DFT results

* 4H-SiC, titanium–beryllium defect pair ($\mathrm{Ti_{Si}}$–$\mathrm{Be_{Si}}$), Si_h–Si_k site pair, M(q = 0) = 2 μ_B, M(q = -1) = 1 μ_B: DFT (r2SCAN) (remark: the spin is unsure; such energies were too low in their lab check) vertical emission energy if radiative (electron capture at charge 0) 2.05 eV, vertical photoionization energy (hole release from charge 0) 0.56 eV
* c-Si, silicon–zinc defect pair ($\mathrm{Si_{i}}$–$\mathrm{Zn_{Si}}$), spin magnetic moments of 1 and 0 μB in charge states +1 and 0, respectively: DFT (r2SCAN) (remark: it has rearranged away from the named sites; such energies were too low in their lab check) vertical emission energy if radiative (electron capture at charge +1) 0.37 eV, vertical photoionization energy (electron release from charge 0) 0.39 eV, vertical emission energy if radiative (hole capture at charge 0) 0.38 eV, vertical photoionization energy (hole release from charge +1) 0.40 eV
* C-type Y$_{2}$O$_{3}$, germanium replacing yttrium, Y sublattice position coordinated by 6 O atoms, mean separation 2.28 Å, total spin magnetization 1 μB (charge state 0), 0 μB (charge state -1): DFT (r2SCAN) (remark: one charge is never the lowest (negative U); such energies were too low in their lab check) vertical emission energy if radiative (electron capture at charge 0) 0.82 eV, vertical photoionization energy (electron release from charge -1) 3.56 eV
* α-Al2O3 [R-3c], Na on Al's site, net spin 3 μB at charge +1 and 2 μB at charge 0: hybrid DFT (HSE06) (remark: the spin is unsure; such energies were too low in their lab check) vertical emission energy if radiative (electron capture at charge +1) 6.04 eV, vertical photoionization energy (hole release from charge +1) 2.07 eV
* bixbyite In$_{2}$O$_{3}$, technetium replacing indium, In sublattice position coordinated by 6 O atoms, mean separation 2.19 Å, total spin magnetization 1 μB (charge state +3), 2 μB (charge state +2): DD-r²SCAN (remark: the host also self-traps holes; such values missed their lab check) vertical emission energy if radiative (hole capture at charge +2) 0.06 eV, vertical photoionization energy (hole release from charge +3) 2.14 eV